Calculated properties

amorphous ternary oxide containing indium and gallium in a mole ratio of 2 to 1, O atom (neighbours Ga at 1.87 Å (which has 4 O), Ga at 1.92 Å (5 O), In at 2.10 Å (6 O); 2.48 Å from the defect) at an O vacancy (charge +2; the missing O was bonded to 1 In and 2 Ga; nearest metals Ga at 2.1 Å, In at 2.2 Å, Ga at 2.6 Å, Ga at 2.8 Å and In at 3.6 Å) / r2SCAN meta-GGA (remark: such values missed their lab check; a learned potential made the glass; includes a lasting rearrangement of the glass) / electric quadrupole coupling constant C_Q of the O-17 nucleus 5.26 MHz / asymmetry η_Q of the quadrupole coupling tensor 0.30
In₂O₃ in the amorphous phase, O atom (bonded to 4 In; 3.94 Å from the defect) at an O vacancy holding one H (charge +1; as H on metal; the missing O was bonded to 4 In; nearest metals In at 2.0 Å, In at 2.4 Å, In at 2.5 Å, In at 2.6 Å and In at 3.4 Å) / LAK on r2SCAN geometries (remark: such values missed their lab check; a learned potential made the glass) / electric quadrupole coupling constant C_Q of the O-17 nucleus -1.67 MHz
amorphous InGaZnO4 (cooled at 3 K/ps), O atom (bonded to 2 In and 1 Ga; 3.90 Å from the defect) at interstitial H (charge -1; as H on metal; nearest metals In at 1.8 Å, Zn at 2.5 Å, Ga at 2.9 Å, In at 3.1 Å and Ga at 3.1 Å) / LAK on r2SCAN geometries (remark: such values missed their lab check; a learned potential made the glass; usually not the lowest form at this charge; includes a lasting rearrangement of the glass) / electric quadrupole coupling constant C_Q of the O-17 nucleus 3.75 MHz
amorphous In-Ga-Zn-O (In:Ga:Zn = 1:1:2), O atom (bonded to 1 Ga and 2 Zn; 3.14 Å from the defect) at an O vacancy with one H 2.1 Å away (charge -1; as H on metal; the missing O was bonded to 1 Ga and 3 Zn; the metals nearest to the vacant site are Ga at 1.5 Å, Zn at 1.7 Å, Zn at 1.8 Å, Zn at 2.0 Å and Zn at 3.3 Å) / LAK on r2SCAN geometries (remark: such values missed their lab check; a learned potential made the glass; it may ionize in a larger cell; metals trap two of the electrons, and in HSE06 such forms are almost never as stable as charge +1) / electric quadrupole coupling constant C_Q of the O-17 nucleus 4.50 MHz
amorphous ternary oxide containing gallium and zinc in a mole ratio of 1 to 5, O atom (bonded to 4 Zn at 1.98 to 2.27 Å), no defects, quench #5 / LAK on r2SCAN geometries (remark: such values missed their lab check; a learned potential made the glass) / electric quadrupole coupling constant C_Q of the O-17 nucleus 3.55 MHz
amorphous In-Ga-Zn-O (In:Ga:Zn = 1:4:1), O atom (bonded to 1 In and 2 Ga at 1.85 to 2.14 Å), no defects, quench #7 / r2SCAN with semicore states (remark: such values missed their lab check; a learned potential made the glass) / electric quadrupole coupling constant C_Q of the O-17 nucleus 5.30 MHz
amorphous ternary oxide containing indium and gallium in a mole ratio of 1 to 1, O atom (bonded to 2 In and 1 Ga; 3.13 Å from the defect) at an O vacancy (charge 0; the missing O was bonded to 3 In and 1 Ga; nearest metals In at 1.6 Å, In at 2.0 Å, Ga at 2.4 Å, In at 2.4 Å and In at 3.7 Å) / r2SCAN meta-GGA (remark: such values missed their lab check; a learned potential made the glass) / electric quadrupole coupling constant C_Q of the O-17 nucleus 4.73 MHz / asymmetry η_Q of the quadrupole coupling tensor 0.77
amorphous ternary oxide containing indium and zinc in a mole ratio of 2 to 1, O atom (bonded to 3 In; 2.95 Å from the defect) at an O vacancy with one H 3.3 Å away (charge -1; as H on metal; the missing O was bonded to 3 In and 1 Zn; the metals nearest to the vacant site are In at 1.8 Å, In at 1.9 Å, In at 2.0 Å, In at 3.4 Å and In at 3.5 Å) / r2SCAN meta-GGA (remark: such values missed their lab check; a learned potential made the glass; metals trap two of the electrons, and in HSE06 such forms are almost never as stable as charge +1) / electric quadrupole coupling constant C_Q of the O-17 nucleus 5.53 MHz / asymmetry η_Q of the quadrupole coupling tensor 0.32
amorphous In-Ga-Zn-O (In:Ga:Zn = 1:2:1), O atom (bonded to 2 Ga at 1.81 to 1.86 Å), no defects, quench #8 / r2SCAN with semicore states (remark: such values missed their lab check; a learned potential made the glass) / electric quadrupole coupling constant C_Q of the O-17 nucleus 4.81 MHz
amorphous In-Ga-Zn-O (In:Ga:Zn = 3:2:1), O atom (bonded to 1 In, 1 Ga and 1 Zn at 1.92 to 2.17 Å), no defects, quench #8 / r2SCAN with semicore states (remark: such values missed their lab check; a learned potential made the glass) / electric quadrupole coupling constant C_Q of the O-17 nucleus 3.97 MHz
amorphous Ga-Zn oxide (Ga:Zn = 1:1), O atom (bonded to 1 Ga and 2 Zn; to 1 Ga and 3 Zn without the defect; 2.84 Å from the defect) at an O vacancy holding two H (charge +2; as one H on metal and a hydroxyl; the missing O was bonded to 2 Ga and 1 Zn; nearest metals Ga at 1.8 Å, Zn at 2.2 Å, Ga at 2.9 Å, Zn at 3.1 Å and Ga at 3.2 Å) / LAK on r2SCAN geometries (remark: such values missed their lab check; a learned potential made the glass) / electric quadrupole coupling constant C_Q of the O-17 nucleus 4.70 MHz
amorphous ternary oxide containing indium and zinc in a mole ratio of 1 to 1, O atom (bonded to 1 In and 3 Zn; 3.38 Å from the defect) at an O vacancy (charge +2; the missing O was bonded to 1 In and 2 Zn; nearest metals Zn at 2.0 Å, In at 2.1 Å, Zn at 2.4 Å, Zn at 3.4 Å and Zn at 3.4 Å) / HSE06 on r2SCAN geometries (remark: such values missed their lab check; a learned potential made the glass; includes a lasting rearrangement of the glass; the sign means little, as η is near 1) / electric quadrupole coupling constant C_Q of the O-17 nucleus 1.75 MHz
amorphous ternary oxide containing indium and zinc in a mole ratio of 1 to 2, O atom (of a hydroxyl; neighbours Zn at 1.93 Å (which has 4 O), In at 2.27 Å (7 O), Zn at 2.36 Å (5 O); H at 0.986 Å; 0.99 Å from the defect) at interstitial H (charge -1; as a hydroxyl; nearest metals Zn at 2.2 Å, Zn at 2.4 Å, Zn at 2.5 Å, In at 2.7 Å and In at 2.7 Å) / r2SCAN meta-GGA (remark: such values missed their lab check; a learned potential made the glass; metals trap two of the electrons, and in HSE06 such forms are almost never as stable as charge +1; includes a lasting rearrangement of the glass) / electric quadrupole coupling constant C_Q of the O-17 nucleus -4.58 MHz / asymmetry η_Q of the quadrupole coupling tensor 0.61
Ga₂O₃ in the amorphous phase, O atom (bonded to 3 Ga at 1.86 to 1.90 Å) (the lower in coupling of 2 such), no defects, quench #8 / r2SCAN with semicore states (remark: such values missed their lab check; a learned potential made the glass) / electric quadrupole coupling constant C_Q of the O-17 nucleus 5.32 MHz
amorphous ternary oxide containing gallium and zinc in a mole ratio of 5 to 1, O atom (bonded to 3 Ga; 3.55 Å from the defect) at interstitial H (charge -1; as H on metal; nearest metals Ga at 1.7 Å, Ga at 1.8 Å, Ga at 2.8 Å, Ga at 3.0 Å and Ga at 3.6 Å) / r2SCAN meta-GGA (remark: such values missed their lab check; a learned potential made the glass; usually not the lowest form at this charge; includes a lasting rearrangement of the glass) / electric quadrupole coupling constant C_Q of the O-17 nucleus 3.56 MHz / asymmetry η_Q of the quadrupole coupling tensor 0.18
amorphous In-Ga-Zn-O (In:Ga:Zn = 2:3:1), O atom (bonded to 2 In, 1 Ga and 1 Zn; 1.82 Å from the defect) at interstitial H (charge +1; as a hydroxyl; nearest metals Ga at 2.5 Å, Zn at 2.6 Å, Zn at 2.8 Å, In at 2.9 Å and In at 2.9 Å) / HSE06 on r2SCAN geometries (remark: such values missed their lab check; a learned potential made the glass) / electric quadrupole coupling constant C_Q of the O-17 nucleus -1.83 MHz
amorphous ternary oxide containing indium and gallium in a mole ratio of 1 to 2, O atom (bonded to 2 In and 1 Ga; 2.94 Å from the defect) at an O vacancy holding one H (charge -1; as H on metal; the missing O was bonded to 2 In and 1 Ga; nearest metals Ga at 1.6 Å, In at 2.4 Å, In at 2.5 Å, Ga at 3.2 Å and Ga at 3.4 Å) / r2SCAN meta-GGA (remark: such values missed their lab check; a learned potential made the glass; metals trap two of the electrons, and in HSE06 such forms are almost never as stable as charge +1; includes a lasting rearrangement of the glass) / electric quadrupole coupling constant C_Q of the O-17 nucleus 5.09 MHz / asymmetry η_Q of the quadrupole coupling tensor 0.49
amorphous ternary oxide containing gallium and zinc in a mole ratio of 2 to 1, O atom (bonded to 2 Ga and 1 Zn; 2.86 Å from the defect) at interstitial H (charge -1; as H on metal; nearest metals Ga at 1.5 Å, Ga at 2.6 Å, Ga at 2.8 Å, Ga at 3.1 Å and Zn at 3.1 Å) / r2SCAN meta-GGA (remark: such values missed their lab check; a learned potential made the glass; usually not the lowest form at this charge; includes a lasting rearrangement of the glass) / electric quadrupole coupling constant C_Q of the O-17 nucleus 4.78 MHz / asymmetry η_Q of the quadrupole coupling tensor 0.76
amorphous In-Ga-Zn-O (In:Ga:Zn = 1:3:6), O atom (bonded to 4 Zn; 3.85 Å from the defect) at interstitial H (charge +1; as a hydroxyl; nearest metals Zn at 2.3 Å, Ga at 2.5 Å, Ga at 2.6 Å, Zn at 2.7 Å and Ga at 3.1 Å) / r2SCAN meta-GGA (remark: such values missed their lab check; a learned potential made the glass) / electric quadrupole coupling constant C_Q of the O-17 nucleus -1.08 MHz / asymmetry η_Q of the quadrupole coupling tensor 0.21
amorphous In-Ga oxide (In:Ga = 3:1), O atom (bonded to 3 In and 1 Ga; 2.55 Å from the defect) at interstitial H (charge -1; as H on metal; nearest metals In at 1.8 Å, In at 2.1 Å, In at 2.3 Å, In at 2.8 Å and In at 3.5 Å) / HSE06 on r2SCAN geometries (remark: such values missed their lab check; a learned potential made the glass; usually not the lowest form at this charge) / electric quadrupole coupling constant C_Q of the O-17 nucleus 2.63 MHz
amorphous In-Ga-Zn-O (In:Ga:Zn = 3:1:1), O atom (bonded to 3 In; to 3 In and 1 Ga without the defect; 2.58 Å from the defect) at an O vacancy (charge +2; the missing O was bonded to 4 In; nearest metals In at 2.2 Å, In at 2.6 Å, In at 2.7 Å, In at 3.1 Å and In at 3.6 Å) / r2SCAN meta-GGA (remark: such values missed their lab check; a learned potential made the glass) / electric quadrupole coupling constant C_Q of the O-17 nucleus 5.32 MHz / asymmetry η_Q of the quadrupole coupling tensor 0.27
amorphous ternary oxide containing indium and gallium in a mole ratio of 1 to 5, O atom (bonded to 3 Ga; 3.61 Å from the defect) at interstitial H (charge -1; as a hydroxyl; nearest metals Ga at 2.3 Å, Ga at 2.6 Å, In at 2.7 Å, Ga at 2.8 Å and Ga at 3.1 Å) / HSE06 on r2SCAN geometries (remark: such values missed their lab check; a learned potential made the glass; metals trap two of the electrons, and in HSE06 such forms are almost never as stable as charge +1) / electric quadrupole coupling constant C_Q of the O-17 nucleus 6.20 MHz
amorphous In-Ga-Zn-O (In:Ga:Zn = 2:1:2), O atom (bonded to 2 In and 2 Zn; 2.93 Å from the defect) at interstitial H (charge -1; as a hydroxyl; nearest metals In at 2.6 Å, Zn at 2.6 Å, Zn at 2.6 Å, In at 2.7 Å and In at 2.8 Å) / LAK on r2SCAN geometries (remark: such values missed their lab check; a learned potential made the glass; it may ionize in a larger cell; metals trap two of the electrons, and in HSE06 such forms are almost never as stable as charge +1) / electric quadrupole coupling constant C_Q of the O-17 nucleus 1.93 MHz
amorphous In-Ga-Zn-O (In:Ga:Zn = 4:2:3), O atom (bonded to 3 In and 1 Zn; 3.10 Å from the defect) at an O vacancy with one H 3.7 Å away (charge -1; as H on metal; the missing O was bonded to 1 In, 1 Ga and 2 Zn; the metals nearest to the vacant site are Zn at 1.6 Å, In at 2.0 Å, In at 2.2 Å, Zn at 2.3 Å and Ga at 3.0 Å) / HSE06 on r2SCAN geometries (remark: such values missed their lab check; a learned potential made the glass; it may ionize in a larger cell; metals trap two of the electrons, and in HSE06 such forms are almost never as stable as charge +1) / electric quadrupole coupling constant C_Q of the O-17 nucleus 2.81 MHz
amorphous In-Ga-Zn-O (In:Ga:Zn = 4:1:1), O atom (bonded to 2 In, 1 Ga and 1 Zn at 1.97 to 2.26 Å), no defects, quench #7 / r2SCAN with semicore states (remark: such values missed their lab check; a learned potential made the glass) / electric quadrupole coupling constant C_Q of the O-17 nucleus 2.98 MHz
amorphous In-Ga-Zn-O (In:Ga:Zn = 2:1:3), O atom (bonded to 1 In, 1 Ga and 1 Zn; 3.60 Å from the defect) at interstitial H (charge -1; as a hydroxyl; nearest metals Zn at 2.3 Å, Zn at 2.4 Å, Zn at 2.5 Å, Zn at 2.6 Å and In at 2.8 Å) / LAK on r2SCAN geometries (remark: such values missed their lab check; a learned potential made the glass; metals trap two of the electrons, and in HSE06 such forms are almost never as stable as charge +1; includes a lasting rearrangement of the glass) / electric quadrupole coupling constant C_Q of the O-17 nucleus -3.86 MHz
amorphous ternary oxide containing indium and zinc in a mole ratio of 5 to 1, O atom (bonded to 3 In; 3.38 Å from the defect) at an O vacancy (charge +2; the missing O was bonded to 2 In and 2 Zn; nearest metals Zn at 2.3 Å, In at 2.4 Å, In at 2.4 Å, Zn at 2.7 Å and In at 3.8 Å) / r2SCAN meta-GGA (remark: such values missed their lab check; a learned potential made the glass) / electric quadrupole coupling constant C_Q of the O-17 nucleus 5.33 MHz / asymmetry η_Q of the quadrupole coupling tensor 0.49
amorphous In-Ga-Zn-O (In:Ga:Zn = 2:1:1), O atom (bonded to 1 In and 2 Zn; 3.85 Å from the defect) at an O vacancy (charge 0; the missing O was bonded to 3 In and 1 Zn; nearest metals Zn at 1.5 Å, In at 2.1 Å, In at 2.1 Å, In at 2.6 Å and In at 3.5 Å) / HSE06 on r2SCAN geometries (remark: such values missed their lab check; a learned potential made the glass; it may ionize in a larger cell) / electric quadrupole coupling constant C_Q of the O-17 nucleus 3.25 MHz
amorphous In-Ga-Zn-O (In:Ga:Zn = 5:1:3), O atom (bonded to 1 In and 2 Zn; to 1 In, 1 Ga and 2 Zn without the defect; 1.75 Å from the defect) at an O vacancy (charge +2; the missing O was bonded to 1 In, 1 Ga and 1 Zn; nearest metals Ga at 1.8 Å, Zn at 2.1 Å, In at 2.4 Å, Zn at 3.3 Å and In at 3.4 Å) / LAK on r2SCAN geometries (remark: such values missed their lab check; a learned potential made the glass) / electric quadrupole coupling constant C_Q of the O-17 nucleus 3.94 MHz